surface of amorphous HfO2, initially bare, where 7.5 O per nm² are each replaced by 2 Cl, recoil ejection of HfCl4 from the surface, outward normal recoil on the HfCl4 moiety as a whole, bridging ligands shared with neighbours included, surface coordination 2 Hf-Cl/1 Cl-Hf, Hf 1.39 Å down from the highest atom, 1.19 nm² surface cell, 0 K by r2SCAN (remark: not checked against measurements; a learned potential made the glass) → energy cost of removing a neutral HfCl4 group with both fragment and surface held rigid 3.85 eV
Si(110) with an on-top H monolayer (one per top Si) plus an additional 3.2 HCl per nm², recoil ejection of Cl from the surface, Cl knocked outward at 0° to the surface normal, no atom higher, 1 Cl-Si bond to the substrate, 1.25 nm² supercell at 0 K by RPBE on r2SCAN geometries (remark: the same calculation in r2SCAN missed its lab check on differences between elements' cohesive energies) → frozen-geometry removal energy E_rem of neutral Cl 4.21 eV
bare (100) face of Cu, recoil ejection of Cu from the surface, recoil direction 25° off the outward surface normal, random unblocked azimuth, given to an outermost Cu atom with 8 Cu-Cu bonds to the surface, 1.01 nm² supercell, 0 K by r2SCAN+rVV10 on r2SCAN geometries (remark: the same calculation in r2SCAN missed its lab check on differences between elements' cohesive energies) → frozen-geometry removal energy E_rem of neutral Cu 4.80 eV
clean TiN(100) after substituting O for N at 2.8 nm⁻², recoil ejection of TiO from the surface, TiO with its bridging ligands kicked collectively along the outward normal, 3 Ti–N + 1 Ti–O + 4 O–Ti bonds to the surface, Ti depth 0.22 Å below the top atom, cell area 0.71 nm², 0 K by r2SCAN+rVV10 on r2SCAN geometries (remark: not checked against measurements) → energy cost of removing a neutral TiO group with both fragment and surface held rigid 12.20 eV
Si0.5Ge0.5(100)-(2×1):H, one H per dimer atom, with an added O areal density of 19.6 nm⁻², recoil ejection of OH from the surface, COM kick to OH along the outward normal, 1 O-Si bond to slab, group's O at depth 1.43 Å from topmost atom, A_cell = 1.22 nm², T = 0 K by PBEsol on r2SCAN geometries (remark: not checked against measurements) → energy cost of removing a neutral OH group with both fragment and surface held rigid 6.14 eV
initially adsorbate-free Mo(100) slab with S added at an areal density of 7.6 nm⁻², recoil ejection of MoS from the surface, MoS kicked as a unit along the outward surface normal, shared ligands included, bound by 9 Mo-Mo, 3 Mo-S and 4 S-Mo bonds, Mo 1.25 Å below the topmost atom, 0.79 nm² supercell, T = 0 K by r2SCAN (remark: this method missed its lab check on differences between elements' cohesive energies) → energy cost of removing a neutral MoS group with both fragment and surface held rigid 9.18 eV
α-cristobalite SiO2(101) bearing 4.9 F per nm², subsequently dosed with 3.7 HF per nm², recoil ejection of SiF2(OH) from the surface, COM kick to SiF2(OH) along the outward normal, 1 Si-O bond to slab, group's Si at depth 1.03 Å from topmost atom, A_cell = 1.63 nm², T = 0 K by r2SCAN (remark: not checked against measurements) → energy cost of removing a neutral SiF2(OH) group with both fragment and surface held rigid 6.70 eV
α-Al2O3(0001), clean to start with, with oxygen replaced by 2 fluorine atoms at 7.3 per nm², recoil ejection of AlF from the surface, outward normal recoil direction for the entire AlF unit, held by 1 Al-O and 2 Al-F bonds to the surface, Al 0.88 Å below the uppermost atom, 1.37 nm² slab at 0 K by HSE06 on r2SCAN geometries (remark: not checked against measurements) → energy cost of removing a neutral AlF group with both fragment and surface held rigid 12.15 eV
rearranged form of fluorinated wurtzite ZnO(10-10), with F, recoil ejection of O from the surface, recoil of an O lying 1.73 Å below the topmost atom (3 O-Zn bonds to the surface) at 50° to the outward normal, random open azimuth, 1.34 nm² supercell at 0 K by HSE06 on r2SCAN geometries (remark: not checked against measurements) → frozen-geometry removal energy E_rem of neutral O 6.41 eV
initially adsorbate-free Al(111) slab with F added at an areal density of 14.5 nm⁻², recoil ejection of F from the surface, F knocked outward at 0° to the surface normal, no atom higher, 1 F-Al bond to the substrate, 0.83 nm² supercell at 0 K by PBEsol on r2SCAN geometries (remark: the same calculation in r2SCAN missed its lab check on differences between elements' cohesive energies) → frozen-geometry removal energy E_rem of neutral F 7.25 eV